Q: What does r2SCAN give for langasite-type La$_3$Ga$_5$ZrO$_{14}$?
A: The rms displacement along one axis at 0 K (La) is 0.035 Å, the rms displacement along one axis at 0 K (Ga) is 0.038 Å, the rms displacement along one axis at 0 K (Zr) is 0.034 Å and the rms displacement along one axis at 0 K (O) is 0.059 Å.

Task: estimate the r2SCAN result for B1 MgO.
Answer: Frohlich mass (hole) 1.9 m_e and Frohlich mass (electron) 0.37 m_e